Relaxed structures from a DFT study of these cases:
- an O vacancy with 2 N in place of 2 O beside it near the interface of Al2O3 on As-terminated In0.5Ga0.5As(001)
- an O vacancy near the interface of Al2O3 on As-terminated In0.5Ga0.5As(001)

They can include metastable forms and reference structures, such as a clean host or a free molecule. Learned potentials proposed many of the starting structures, and made any amorphous part.

A periodic cell (Al58As56Ga24H4In24N2O78, charge -1, net moment 1 μB), relaxed in r2SCAN:
246
Lattice="11.849 0 0 0 11.7451 0 -0.5169 -0.4714 31.2563" pbc="T T T"
As 0.965 0.749 0.238
As 7.951 2.126 0.204
As 4.142 4.708 0.173
As 8.123 7.72 0.262
As 10.631 4.787 0.379
H 5.245 5.731 0.4
As 0.643 6.466 0.461
As 3.504 9.354 0.613
As 9.61 9.682 0.645
In 11.805 2.74 1.583
In 5.811 8.7 1.564
Ga 2.672 11.447 1.612
Ga 8.534 -0.006 1.73
In 5.733 2.923 1.662
Ga 2.619 5.688 1.877
Ga 9.014 5.896 1.858
In 11.699 8.563 1.885
As 4.138 1.269 3.021
As 10.094 1.348 3.122
As 7.396 4.375 3.126
As 4.194 7.151 3.178
As 7.284 10.139 3.223
As 1.439 4.086 3.306
As 1.411 10.086 3.301
As 10.153 7.231 3.521
Ga 8.698 2.778 4.598
Ga 2.867 2.672 4.684
In 5.722 5.671 4.703
Ga 2.822 8.587 4.684
In 5.678 11.614 4.66
In 11.6 11.558 4.678
In 11.736 5.594 4.8
Ga 8.673 8.687 4.789
As 1.451 1.22 6.141
As 7.353 1.29 6.111
As 4.201 4.13 6.184
As 10.055 4.152 6.182
As 1.487 7.118 6.192
As 7.322 7.142 6.19
As 4.154 10.081 6.161
As 10.075 10.102 6.227
In 11.702 2.688 7.627
Ga 2.826 5.617 7.628
Ga 8.709 5.651 7.648
Ga 8.701 11.566 7.631
In 5.79 2.689 7.684
In 5.743 8.614 7.664
In 11.698 8.572 7.658
Ga 2.785 11.501 7.657
As 4.184 1.196 9.138
As 10.105 1.219 9.101
As 1.45 4.167 9.093
As 4.181 7.07 9.097
As 10.092 7.095 9.132
As 7.373 10.072 9.106
As 7.378 4.168 9.151
As 1.451 10.023 9.151
Ga 2.813 2.697 10.567
Ga 8.761 2.663 10.587
In -0.165 5.589 10.603
In 5.754 5.627 10.62
Ga 2.829 8.501 10.588
Ga 8.719 8.588 10.594
In -0.173 11.491 10.61
In 5.794 11.481 10.641
As 1.44 1.252 12.026
As 7.427 1.2 12.094
As 4.193 4.107 12.086
As 10.117 4.079 12.077
As 1.465 7.028 12.06
As 7.344 7.113 12.065
As 4.251 9.909 12.052
As 10.089 10.026 12.094
Ga 2.858 11.46 13.346
Ga 8.697 5.572 13.45
In -0.14 8.512 13.506
In -0.14 2.638 13.63
In 5.838 2.662 13.573
Ga 2.806 5.546 13.564
Ga 8.761 11.487 13.644
In 5.812 8.508 13.709
As 1.47 10.104 14.802
As 4.248 1.047 14.856
As 10.088 6.964 14.871
As 7.362 4.215 15.043
As 1.489 4.071 15.117
As 4.121 6.984 15.1
As 10.138 1.2 15.179
As 7.466 9.99 15.164
Ga 2.803 8.711 16.327
Ga 2.862 2.359 16.397
In -0.226 5.562 16.462
Ga 8.929 8.412 16.512
Ga 8.742 2.8 16.55
In -0.105 11.311 16.562
In 5.685 11.378 16.575
In 5.684 5.511 16.667
As 0.778 7.78 17.51
As 2.015 0.533 17.83
H 8.409 0.294 17.893
As 7.301 1.327 17.909
As 4.476 3.422 17.868
As 7.325 7.047 18.012
As 10.757 9.334 17.982
As 4.1 9.873 18.033
As 10.033 4.378 18.127
H 1.189 7.532 18.947
Al 5.893 8.486 19.335
Al 2.861 4.051 19.423
O 9.624 -0.259 19.727
O 1.273 4.758 19.724
Al -0.234 3.74 19.829
Al 8.864 6.035 19.771
O 6.772 9.938 19.901
O -0.004 1.96 19.987
Al 1.578 1.101 20.145
O 9.576 7.551 20.163
O 4.538 0.535 20.284
Al 7.466 1.862 20.405
Al 10.379 1.058 20.494
O 9.175 2.367 20.492
O 3.646 5.232 20.549
Al 8.3 10.692 20.474
Al 4.458 2.173 20.622
O 2.649 2.592 20.63
O 6.059 2.95 20.646
Al 5.644 11.081 20.76
N 5.297 7.714 20.866
Al 1.973 5.958 21.025
O 7.193 0.246 21.122
Al 5.131 5.996 21.075
N 8.456 5.121 21.299
O 1.246 -0.041 21.375
O 2.532 7.609 21.441
O 11.086 3.97 21.534
O 0.294 6.529 21.642
Al 9.986 8.305 21.62
O 9.086 9.883 21.843
Al 9.231 3.569 21.85
O -0.257 9.062 21.92
Al 4.055 8.491 21.971
O 4.692 10.226 22.04
O 10.511 0.736 22.261
O 4.353 2.777 22.431
Al 6.12 3.493 22.383
O 6.01 5.279 22.415
O 7.706 2.601 22.484
O 1.871 4.836 22.468
Al 1.051 7.953 22.458
Al 0.686 10.517 22.455
Al 0.077 5.094 22.6
Al 2.636 3.28 22.685
Al 7.901 6.063 22.746
O 9.293 7.282 22.952
O 1.962 9.486 23.091
Al 9.717 10.875 23.183
Al 11.315 1.94 23.298
O 1.176 2.478 23.296
O 9.988 3.094 23.566
Al 4.76 11.095 23.611
O 5.855 0.853 23.725
O 4.074 7.841 23.697
Al 7.461 1.56 23.908
O 11.393 10.82 23.863
O 8.462 0.1 23.966
O 3.5 0.627 24.116
O 1.203 7.371 24.144
O 6.095 3.271 24.237
O 7.064 7.176 24.173
O 8.263 4.984 24.273
O 11.383 5.241 24.3
Al 4.607 2.069 24.363
O 6.111 10.126 24.381
O 9.037 9.527 24.52
O 3.177 3.413 24.567
Al 8.787 7.798 24.571
Al 2.584 8.642 24.587
Al 5.383 7.307 24.736
Al 9.869 4.379 24.801
O 3.748 10.077 24.881
O -0.155 1.551 25.029
Al 6.651 4.763 25.012
Al 7.705 10.547 24.95
Al 1.467 2.512 25.169
O 5.088 5.6 25.238
Al 0.796 6.085 25.335
Al -0.165 -0.162 25.406
Al 2.988 -0.18 25.665
O 7.889 1.768 25.721
Al 3.591 4.716 25.765
O 2.478 6.008 25.944
O 9.529 7.078 25.947
Al 5.302 9.961 25.997
O 1.325 10.866 25.957
O 4.914 2.099 26.206
O 0.965 3.845 26.193
O 2.405 1.431 26.252
O 5.314 8.193 26.291
O 2.221 8.548 26.342
O 9.826 3.562 26.369
O 10.278 0.102 26.481
Al 9.529 1.758 26.508
O 7.1 10.363 26.597
Al 6.549 2.439 26.674
O 6.813 4.204 26.668
O 0.285 6.761 26.923
O 4.396 11.246 26.875
Al 10.578 7.626 27.211
O 11.132 9.323 27.277
Al 1.118 9.655 27.349
O 3.483 3.95 27.418
Al 3.491 2.135 27.486
Al 2.143 7.081 27.463
Al 1.101 3.753 27.942
Al 5.205 7.709 28.016
Al 10.597 10.9 27.987
Al 9.678 3.8 28.212
O 3.829 6.624 28.248
O 9.366 2.025 28.29
Al 6.75 4.931 28.271
Al 7.66 10.12 28.266
O 6.881 2.124 28.354
O 6.584 6.664 28.385
O 8.349 8.565 28.421
O 0.437 11.218 28.385
Al 4.733 -0.415 28.632
O 1.821 2.219 28.594
O 11.334 4.2 28.619
O 8.453 4.989 28.71
O 1.685 5.37 28.693
O 1.756 8.533 28.671
O 9.03 11.203 28.731
O 10.314 6.849 28.814
O 4.701 9.252 28.751
O 4.43 1.447 28.87
Al 3.614 4.976 28.944
O 6.52 11.288 29.001
Al 7.995 0.92 29.143
Al 8.416 6.934 29.067
O 5.42 4.196 29.163
O 2.967 11.123 29.189
Al 1.54 0.546 29.34
Al -0.092 5.827 29.276
Al 5.666 2.455 29.644
Al 3.066 9.353 29.57
H 9.521 9.411 30.472

A periodic cell (Al58As56Ga24H4In24N2O78, charge -2), relaxed in r2SCAN:
246
Lattice="11.849 0 0 0 11.7451 0 -0.5169 -0.4714 31.2563" pbc="T T T"
As 0.921 0.727 0.228
As 4.125 4.717 0.215
As 7.956 2.069 0.262
As 8.114 7.728 0.262
As 10.636 4.816 0.419
H 5.231 5.738 0.424
As 0.658 6.482 0.505
As 3.454 9.324 0.626
As 9.597 9.693 0.636
In 5.791 8.707 1.538
In 11.801 2.739 1.574
Ga 2.644 11.445 1.592
Ga 8.52 -0.005 1.742
In 5.722 2.933 1.673
Ga 2.617 5.705 1.913
Ga 8.998 5.932 1.868
In 11.69 8.6 1.877
As 4.113 1.286 3.004
As 10.086 1.365 3.119
As 7.386 4.402 3.119
As 4.189 7.181 3.185
As 7.252 10.157 3.207
As 1.422 4.097 3.307
As 1.398 10.114 3.305
As 10.142 7.274 3.518
Ga 8.696 2.814 4.58
In 5.665 11.653 4.641
Ga 2.861 2.7 4.673
In 5.721 5.707 4.697
Ga 2.817 8.625 4.678
In 11.597 11.602 4.674
In 11.727 5.631 4.783
Ga 8.656 8.737 4.768
As 1.442 1.268 6.127
As 7.337 1.341 6.083
As 4.144 10.13 6.144
As 4.187 4.175 6.162
As 10.038 4.204 6.162
As 1.473 7.163 6.171
As 7.302 7.207 6.167
As 10.053 10.156 6.204
Ga 8.689 -0.112 7.605
In 11.698 2.751 7.602
Ga 2.817 5.672 7.602
Ga 8.692 5.727 7.607
In 11.685 8.634 7.623
Ga 2.781 11.56 7.629
In 5.784 2.75 7.656
In 5.736 8.681 7.655
As 4.17 1.269 9.098
As 10.088 1.297 9.066
As 1.44 4.235 9.065
As 7.354 4.264 9.1
As 4.16 7.137 9.066
As 10.068 7.171 9.085
As 1.433 10.097 9.1
As 7.36 10.157 9.087
Ga 2.811 2.769 10.536
Ga 8.752 2.784 10.522
In 11.655 5.668 10.546
Ga 2.796 8.579 10.539
In 5.786 -0.158 10.616
In 5.733 5.707 10.595
Ga 8.719 8.679 10.562
In -0.169 11.578 10.562
As 1.414 1.352 11.988
As 7.409 1.371 12.022
As 10.108 4.168 12.035
As 1.405 7.122 11.991
As 7.346 7.194 12.011
As 4.216 10.006 11.972
As 10.105 10.125 12.046
As 4.174 4.185 12.058
Ga 2.832 -0.199 13.285
Ga 8.703 5.67 13.412
Ga 8.794 -0.056 13.507
Ga 2.723 5.622 13.476
In -0.158 8.597 13.502
In -0.143 2.756 13.614
In 5.858 2.804 13.591
In 5.793 8.617 13.604
As 4.191 1.186 14.764
As 1.462 10.199 14.771
As 4.056 7.078 14.904
As 10.025 7.08 14.874
As 7.457 10.226 14.909
As 1.428 4.215 15.114
As 7.391 4.386 15.068
As 10.148 1.32 15.16
Ga 2.897 8.827 16.242
Ga 8.8 8.689 16.332
Ga 2.821 2.469 16.38
In 5.648 11.484 16.391
In -0.271 5.726 16.519
Ga 8.801 2.963 16.569
In 5.557 5.684 16.564
In -0.057 11.46 16.576
As 0.803 7.947 17.476
As 6.668 7.861 17.59
As 2.162 0.493 17.71
As 4.566 3.53 17.674
H 8.416 0.332 17.765
As 7.312 1.377 17.758
As 4.704 9.509 17.835
As 10.677 9.425 17.888
As 10.069 4.557 18.327
H 1.142 7.685 18.926
Al 3.116 4.022 19.451
O 9.698 -0.157 19.712
O 0.055 2.015 19.829
O 1.513 4.706 19.872
Al 1.611 1.069 19.985
Al -0.029 3.793 19.961
Al 6.984 8.014 20.033
Al 8.552 5.762 20.138
O 7.007 9.796 20.058
Al 7.417 1.817 20.182
O 4.601 0.362 20.296
Al 10.419 1.222 20.382
O 2.815 2.454 20.404
O 9.081 2.431 20.471
O 3.973 5.158 20.527
O 8.773 7.627 20.493
Al 8.396 10.791 20.468
O 6.039 2.802 20.732
Al 5.708 10.882 20.721
Al 4.46 1.945 20.83
Al 5.67 5.767 20.834
O 7.205 0.257 21.014
N 5.629 7.536 21.122
O 1.119 -0.074 21.206
Al 2.244 5.813 21.219
O 2.619 7.559 21.409
O 11.321 3.662 21.732
O 0.367 6.337 21.685
N 9.191 5.123 21.81
Al 9.818 8.403 21.772
O -0.293 8.919 21.796
O 9.157 10.067 21.911
Al 4.227 8.278 21.978
O 4.766 10.084 22.042
Al 9.275 3.285 22.067
O 10.515 1.04 22.192
Al 0.668 10.431 22.301
O 6.354 5.093 22.446
Al 11.003 5.348 22.443
Al 1.078 7.861 22.379
O 4.386 2.658 22.545
Al 6.152 3.335 22.486
O 7.757 2.53 22.652
O 2.485 5.076 22.755
Al 2.852 3.476 23.005
Al 7.962 5.967 22.967
O 1.919 9.464 23.024
Al 9.81 11.304 22.991
O 9.347 7.326 23.127
Al -0.32 2.248 23.166
O 1.414 2.571 23.334
Al 4.792 10.981 23.606
O 4.085 7.78 23.737
O 11.36 10.838 23.681
O 5.897 0.749 23.789
O 10.033 3.065 23.758
O 8.503 0.053 24.025
Al 7.465 1.501 24.057
O 1.19 7.41 24.109
O 3.537 0.536 24.156
O 11.265 5.308 24.276
O 7.093 7.095 24.275
O 6.113 3.146 24.36
O 6.147 10.022 24.392
Al 4.648 1.93 24.492
O 8.264 4.911 24.474
Al 2.571 8.615 24.528
O -0.005 1.482 24.835
O 3.322 3.308 24.769
Al 5.393 7.248 24.771
Al 8.778 7.715 24.785
O 9.041 9.386 24.907
O 3.765 10.003 24.868
Al 9.888 4.371 24.973
Al 7.742 10.455 24.985
Al 6.642 4.663 25.117
Al 1.532 2.404 25.204
Al 0.793 6.086 25.201
Al -0.145 -0.186 25.255
O 5.109 5.543 25.3
Al 2.985 -0.285 25.678
O 7.901 1.682 25.843
Al 3.62 4.688 25.858
O 2.441 5.92 25.918
O 1.289 10.774 25.876
Al 5.311 9.897 26.005
O 9.499 6.839 26.09
O 0.951 3.693 26.235
O 2.427 1.31 26.315
O 4.95 1.925 26.321
O 5.333 8.136 26.331
O 2.242 8.492 26.309
O 10.386 0.132 26.45
O 9.844 3.494 26.504
Al 9.535 1.711 26.608
O 7.039 10.386 26.626
Al 6.555 2.344 26.785
O 6.771 4.107 26.777
O 0.301 6.705 26.849
O 4.351 11.11 26.924
Al 10.61 7.525 27.23
O 11.127 9.239 27.263
Al 1.108 9.576 27.294
Al 2.121 7.016 27.407
Al 3.497 2.044 27.545
O 3.507 3.872 27.48
Al 10.623 10.841 27.915
Al 1.083 3.666 27.971
Al 5.195 7.64 28.042
O 3.814 6.543 28.224
Al 7.658 10.06 28.25
Al 9.679 3.731 28.331
O 9.374 1.951 28.397
Al 6.736 4.858 28.364
O 6.567 6.591 28.44
O 8.331 8.5 28.417
O 0.459 11.128 28.363
O 6.895 2.049 28.459
O 1.83 2.146 28.637
O 1.741 8.456 28.637
O 11.343 4.119 28.71
O 1.67 5.295 28.714
O 9.046 11.141 28.665
Al 4.733 11.229 28.674
O 8.446 4.933 28.787
O 4.687 9.163 28.814
O 4.433 1.354 28.937
O 10.351 6.784 28.852
Al 3.586 4.92 28.979
Al 8.426 6.875 29.063
O 6.532 11.198 29.066
Al 8.008 0.825 29.202
O 2.961 11.049 29.235
Al 1.533 0.463 29.336
O 5.412 4.117 29.255
Al -0.077 5.75 29.345
Al 3.026 9.274 29.566
Al 5.654 2.371 29.712
H 9.489 9.428 30.459

A periodic cell (Al58As56Ga24H4In24N2O78, charge -2), relaxed in r2SCAN:
246
Lattice="11.849 0 0 0 11.7451 0 -0.5169 -0.4714 31.2563" pbc="T T T"
As 7.96 2.135 0.168
As 4.159 4.755 0.223
As 0.892 0.735 0.261
As 8.123 7.771 0.281
As 10.643 4.873 0.404
H 5.252 5.797 0.394
As 0.663 6.535 0.444
As 9.616 9.737 0.624
As 3.45 9.378 0.686
In 5.808 8.759 1.542
In 11.806 2.796 1.553
In 5.77 2.977 1.627
Ga 2.653 11.511 1.617
Ga 8.536 0.06 1.689
In 11.727 8.643 1.847
Ga 2.622 5.768 1.875
Ga 9.025 5.975 1.879
As 4.15 1.349 2.993
As 10.091 1.421 3.1
As 7.41 4.441 3.115
As 4.204 7.224 3.177
As 7.284 10.219 3.19
As 1.442 4.151 3.283
As 1.408 10.159 3.314
As 10.179 7.334 3.509
In 5.694 -0.042 4.624
Ga 2.89 2.76 4.649
Ga 8.718 2.862 4.574
In 5.744 5.752 4.68
Ga 2.842 8.671 4.672
Ga 8.687 8.794 4.75
In 11.605 11.659 4.655
In 11.757 5.682 4.766
As 1.472 1.318 6.105
As 7.366 1.384 6.082
As 7.336 7.253 6.148
As 4.179 10.179 6.135
As 4.216 4.222 6.155
As 10.072 4.253 6.153
As 1.506 7.204 6.169
As 10.081 10.207 6.199
Ga 8.724 -0.063 7.599
In -0.111 2.8 7.585
In 5.816 2.799 7.645
Ga 2.853 5.717 7.596
Ga 8.729 5.778 7.591
In 5.778 8.728 7.637
In 11.721 8.686 7.608
Ga 2.815 11.613 7.611
As 4.206 1.319 9.094
As 10.133 1.344 9.058
As 1.481 4.275 9.062
As 7.395 4.31 9.09
As 4.207 7.183 9.056
As 10.11 7.22 9.076
As 1.476 10.144 9.09
As 7.405 10.196 9.082
Ga 2.854 2.817 10.536
Ga 8.799 2.835 10.506
In -0.148 5.717 10.532
Ga 2.846 8.626 10.523
In -0.121 -0.118 10.55
In 5.832 -0.111 10.595
In 5.777 5.751 10.585
Ga 8.769 8.723 10.556
As 1.465 1.391 11.992
As 7.456 1.417 12.005
As 10.158 4.215 12.025
As 1.463 7.161 11.981
As 7.397 7.232 12.007
As 4.271 10.05 11.958
As 10.166 10.165 12.044
As 4.218 4.238 12.064
Ga 2.895 -0.16 13.278
Ga 8.756 5.71 13.405
Ga 8.85 -0.005 13.48
Ga 2.771 5.676 13.491
In -0.085 8.637 13.494
In -0.085 2.814 13.602
In 5.904 2.842 13.574
In 5.843 8.658 13.586
As 4.248 1.223 14.767
As 1.556 10.221 14.771
As 4.114 7.137 14.926
As 10.101 7.109 14.865
As 7.512 10.273 14.878
As 10.206 1.363 15.137
As 1.49 4.248 15.13
As 7.436 4.423 15.058
Ga 8.916 8.777 16.267
Ga 2.962 8.864 16.306
In 5.722 -0.218 16.381
Ga 2.901 2.504 16.403
In 0.031 -0.231 16.523
Ga 8.821 2.966 16.53
In -0.206 5.762 16.528
In 5.595 5.702 16.562
As 6.781 7.903 17.506
As 0.857 7.992 17.495
As 2.242 0.502 17.707
As 4.63 3.562 17.718
H 8.466 0.355 17.767
As 7.359 1.399 17.757
As 10.754 9.512 17.854
As 4.844 9.551 17.897
As 10.145 4.494 18.296
H 1.165 7.744 18.954
Al 3.16 3.99 19.51
O 9.639 -0.272 19.749
O 0.033 1.883 19.767
O 1.518 4.638 19.846
Al 7.425 7.835 19.844
Al 0.022 3.659 19.95
Al 1.621 0.986 19.992
Al 8.973 5.787 20.137
Al 7.388 1.715 20.204
O 9.253 7.649 20.259
O 7.028 9.493 20.293
Al 10.403 1.108 20.379
O 2.822 2.394 20.417
O 4.484 0.2 20.453
O 9.066 2.323 20.473
Al 8.357 10.658 20.53
O 3.924 5.177 20.596
N 7.182 6.194 20.616
Al 5.616 10.666 20.693
O 6.001 2.673 20.777
O 7.103 0.097 20.896
Al 4.427 1.813 20.916
O 1.089 -0.145 21.21
Al 2.163 5.758 21.233
Al 5.428 6.022 21.218
O 2.53 7.503 21.463
O -0.346 3.497 21.727
N 9.404 4.973 21.734
O 0.338 6.285 21.69
Al 9.85 8.352 21.796
O -0.297 8.874 21.878
O 9.171 10.004 21.959
Al 9.273 3.16 22.083
Al 4.145 8.092 22.115
O 4.754 9.873 22.078
O 10.481 0.984 22.206
Al 0.666 10.384 22.346
Al 6.109 3.234 22.535
Al 11.149 5.129 22.461
Al 7.95 5.815 22.549
Al 1.034 7.8 22.452
O 7.738 2.425 22.644
O 4.344 2.589 22.592
O 6.215 5.003 22.649
O 2.346 4.955 22.751
Al 2.794 3.38 23.035
O 8.992 7.304 22.987
Al 9.804 11.252 23.017
O 1.897 9.421 23.085
Al -0.32 2.171 23.187
O 1.42 2.384 23.373
Al 4.754 10.889 23.614
O 10.062 3.06 23.731
O 11.351 10.811 23.716
O 5.867 0.682 23.768
O 3.936 7.704 23.884
O 8.469 -0.081 24.048
Al 7.446 1.396 24.064
O 3.524 0.468 24.183
O 8.276 4.91 24.223
O 1.097 7.39 24.185
O 11.302 5.246 24.271
O 6.118 3.09 24.411
O 6.098 9.941 24.414
Al 4.623 1.877 24.513
O 6.876 6.851 24.64
Al 2.479 8.601 24.616
O 3.249 3.233 24.791
Al 8.588 7.457 24.754
O -0.085 1.463 24.908
Al 9.825 4.443 24.944
Al 6.597 4.872 24.896
O 3.723 9.955 24.918
Al 5.178 7.159 24.977
O 8.924 9.126 24.964
Al 7.717 10.298 24.998
Al 1.498 2.341 25.245
Al -0.168 -0.222 25.296
O 4.92 5.438 25.329
Al 0.736 6.051 25.276
Al 2.961 -0.331 25.713
O 7.921 1.671 25.79
Al 3.49 4.601 25.895
O 1.26 10.727 25.91
O 2.372 5.894 25.987
O 9.538 6.617 25.977
Al 5.274 9.873 26.042
O 4.921 1.932 26.333
O 0.948 3.658 26.255
O 10.33 0.07 26.443
O 2.395 1.253 26.351
O 9.811 3.507 26.447
O 2.166 8.45 26.383
Al 9.552 1.71 26.542
O 5.191 8.14 26.455
Al 6.553 2.488 26.596
O 6.813 4.247 26.621
O 7.002 10.343 26.632
O 0.233 6.653 26.939
O 4.321 11.09 26.958
Al 10.505 7.478 27.179
O 11.063 9.19 27.25
Al 1.042 9.534 27.348
O 3.413 3.819 27.528
Al 2.077 6.976 27.487
Al 3.48 1.996 27.563
Al 10.558 10.794 27.908
Al 1.072 3.641 27.995
Al 5.138 7.649 28.156
O 9.374 1.947 28.336
O 6.883 2.095 28.297
Al 9.643 3.738 28.262
Al 6.716 4.885 28.253
O 3.773 6.534 28.3
Al 7.621 10.046 28.254
O 8.312 8.48 28.381
O 0.387 11.079 28.389
O 6.529 6.607 28.496
O 1.774 2.103 28.661
O 11.304 4.12 28.679
O 1.643 5.282 28.731
O 1.688 8.437 28.709
O 9 11.134 28.659
Al 4.699 11.219 28.706
O 8.406 4.922 28.761
O 10.266 6.777 28.829
O 4.644 9.177 28.918
O 4.42 1.34 28.959
Al 3.579 4.892 28.998
O 6.504 11.211 29.05
Al 7.975 0.862 29.084
Al 8.378 6.869 29.09
O 5.4 4.121 29.164
O 2.904 11.051 29.245
Al 1.465 0.437 29.346
Al -0.123 5.772 29.255
Al 5.692 2.384 29.592
Al 2.966 9.287 29.62
H 9.5 9.446 30.441

A periodic cell (Al58As56Ga24H4In24N2O78, charge -1, net moment 1 μB), relaxed in r2SCAN:
246
Lattice="11.849 0 0 0 11.7451 0 -0.5169 -0.4714 31.2563" pbc="T T T"
As 7.954 2.138 0.155
As 4.15 4.74 0.205
As 0.889 0.754 0.278
As 10.642 4.886 0.35
As 0.651 6.555 0.297
As 8.148 7.762 0.284
H 5.221 5.806 0.372
As 9.614 9.749 0.608
As 3.96 9.958 0.698
In 11.792 2.84 1.543
In 5.79 3.018 1.609
Ga 8.547 0.08 1.674
In 5.983 8.676 1.696
Ga 2.628 -0.018 1.758
Ga 2.554 5.758 1.78
In 11.727 8.617 1.782
Ga 9.068 5.977 1.874
As 4.194 1.45 3.064
As 10.094 1.45 3.081
As 7.429 4.472 3.094
As 4.13 7.258 3.092
As 1.426 10.143 3.25
As 1.433 4.189 3.272
As 7.356 10.27 3.252
As 10.207 7.359 3.497
In 11.633 -0.061 4.611
Ga 8.729 2.891 4.575
In 5.757 5.816 4.621
In 5.712 -0.015 4.659
Ga 2.898 2.846 4.677
Ga 2.85 8.713 4.671
In 11.766 5.714 4.775
Ga 8.746 8.827 4.779
As 1.487 1.347 6.079
As 7.386 1.422 6.086
As 4.241 4.308 6.139
As 10.083 4.276 6.148
As 7.346 7.29 6.124
As 4.188 10.199 6.134
As 1.523 7.238 6.161
As 10.138 10.247 6.201
Ga 2.822 -0.099 7.608
Ga 8.753 -0.032 7.599
In -0.101 2.816 7.58
In 5.828 2.85 7.634
Ga 2.87 5.766 7.607
Ga 8.73 5.8 7.584
In -0.099 8.716 7.624
In 5.795 8.751 7.641
As 1.494 4.302 9.045
As 4.219 1.357 9.072
As 10.149 1.371 9.061
As 7.406 4.341 9.09
As 4.224 7.216 9.064
As 10.119 7.243 9.059
As 1.497 10.178 9.095
As 7.425 10.224 9.069
Ga 2.863 2.844 10.531
Ga 8.808 2.859 10.51
In -0.14 5.738 10.525
Ga 2.862 8.657 10.533
In -0.11 -0.096 10.56
In 5.845 -0.081 10.581
In 5.787 5.774 10.595
Ga 8.783 8.744 10.553
As 1.479 1.416 11.987
As 7.465 1.437 12.001
As 10.169 4.238 12.023
As 1.472 7.182 11.973
As 7.411 7.255 12.004
As 4.29 10.08 11.954
As 10.176 10.18 12.043
As 4.226 4.256 12.061
Ga 2.905 -0.138 13.277
Ga 8.763 5.729 13.409
Ga 8.856 0.008 13.479
Ga 2.776 5.693 13.49
In -0.077 8.649 13.498
In -0.077 2.832 13.603
In 5.909 2.856 13.578
In 5.855 8.676 13.586
As 4.252 1.239 14.771
As 1.568 10.235 14.766
As 10.11 7.121 14.872
As 4.124 7.153 14.921
As 7.521 10.285 14.881
As 10.215 1.374 15.13
As 1.498 4.264 15.129
As 7.441 4.436 15.058
Ga 8.924 8.788 16.275
Ga 2.967 8.872 16.308
In 5.724 -0.21 16.38
Ga 2.902 2.516 16.409
In 0.037 -0.223 16.52
Ga 8.827 2.974 16.524
In -0.2 5.767 16.536
In 5.594 5.71 16.564
As 6.786 7.907 17.508
As 0.867 7.999 17.494
As 2.246 0.509 17.712
As 7.364 1.402 17.743
As 4.624 3.573 17.729
H 8.471 0.358 17.754
As 10.765 9.52 17.859
As 4.853 9.559 17.902
As 10.148 4.481 18.295
H 1.184 7.76 18.953
Al 3.146 3.98 19.524
O 9.612 11.442 19.746
O 0.026 1.848 19.779
O 1.501 4.621 19.865
Al 7.414 7.81 19.851
Al 1.621 0.957 20.007
Al 0.014 3.627 19.954
Al 8.963 5.761 20.137
Al 7.373 1.692 20.188
O 9.242 7.621 20.259
O 7.006 9.459 20.317
Al 10.387 1.074 20.37
O 2.81 2.384 20.439
O 4.45 0.175 20.462
O 9.053 2.293 20.466
Al 8.33 10.632 20.535
O 3.907 5.159 20.621
N 7.168 6.17 20.628
Al 5.582 10.633 20.68
O 5.989 2.653 20.772
O 7.072 0.074 20.875
Al 4.419 1.79 20.913
O 1.098 -0.184 21.223
Al 5.411 6.005 21.235
Al 2.142 5.738 21.257
O 2.501 7.48 21.506
O 11.488 3.467 21.732
N 9.392 4.944 21.736
O 0.32 6.259 21.724
Al 9.839 8.328 21.792
O -0.31 8.842 21.905
O 9.159 9.979 21.958
Al 9.259 3.129 22.07
Al 4.119 8.065 22.137
O 4.72 9.845 22.079
O 10.475 0.947 22.196
Al 0.659 10.349 22.359
Al 6.102 3.209 22.531
Al 11.132 5.096 22.473
Al 7.941 5.793 22.545
Al 1.005 7.759 22.512
O 7.724 2.397 22.638
O 4.343 2.556 22.597
O 6.206 4.977 22.669
O 2.328 4.927 22.773
Al 2.784 3.346 23.013
O 8.981 7.282 22.986
Al 9.797 11.223 23.016
O 1.859 9.377 23.14
Al -0.33 2.136 23.174
O 1.412 2.348 23.361
Al 4.732 10.856 23.611
O 10.041 3.009 23.721
O 11.343 10.796 23.727
O 5.855 0.644 23.772
O 3.909 7.679 23.911
O 8.456 -0.11 24.039
Al 7.435 1.365 24.055
O 3.508 0.436 24.182
O 8.268 4.889 24.225
O 11.283 5.195 24.292
O 1.058 7.339 24.259
O 6.112 3.056 24.417
O 6.072 9.9 24.413
Al 4.612 1.846 24.499
O 6.869 6.832 24.648
Al 8.58 7.442 24.747
Al 2.454 8.561 24.657
O 3.239 3.208 24.78
O -0.092 1.457 24.917
Al 9.804 4.376 24.92
Al 6.581 4.854 24.876
O 3.699 9.928 24.939
Al 5.174 7.146 24.981
O 8.904 9.111 24.977
Al 7.691 10.278 24.987
Al 1.493 2.336 25.227
Al -0.172 -0.233 25.3
O 4.907 5.422 25.322
Al 0.716 5.961 25.335
Al 2.941 -0.348 25.715
O 7.918 1.645 25.78
Al 3.477 4.583 25.876
O 1.244 10.712 25.942
O 2.371 5.892 26.024
O 9.548 6.629 25.97
Al 5.252 9.858 26.043
O 0.959 3.69 26.225
O 2.377 1.245 26.343
O 4.915 1.891 26.321
O 10.328 0.055 26.449
O 9.802 3.479 26.44
O 2.139 8.43 26.437
Al 9.543 1.687 26.538
O 5.183 8.125 26.466
Al 6.543 2.471 26.562
O 6.801 4.229 26.605
O 6.975 10.353 26.623
O 4.294 11.068 26.973
O 0.208 6.588 27.088
Al 10.457 7.504 27.178
O 11.062 9.183 27.269
Al 1.032 9.53 27.387
Al 3.487 1.974 27.537
O 3.425 3.79 27.506
Al 2.119 6.955 27.52
Al 10.546 10.792 27.915
Al 1.083 3.622 27.98
Al 6.716 4.85 28.239
Al 5.155 7.63 28.16
Al 7.597 10.051 28.241
O 9.375 1.932 28.338
O 6.875 2.082 28.274
Al 9.642 3.723 28.253
O 3.79 6.522 28.327
O 8.261 8.479 28.371
O 0.371 11.062 28.426
O 6.53 6.574 28.493
O 1.76 2.086 28.65
O 11.308 4.135 28.624
O 1.687 5.242 28.713
O 8.983 11.126 28.657
Al 4.692 11.221 28.708
O 8.399 4.896 28.753
O 10.2 6.795 28.813
O 1.688 8.412 28.775
O 4.64 9.146 28.938
O 4.405 1.328 28.956
Al 3.588 4.858 28.98
Al -0.107 5.837 29.014
Al 7.971 0.862 29.07
Al 8.348 6.857 29.06
O 6.488 11.208 29.053
O 5.396 4.101 29.158
O 2.89 11.032 29.254
Al 1.457 0.436 29.352
Al 5.689 2.366 29.572
Al 2.974 9.274 29.618
H 9.461 9.452 30.415
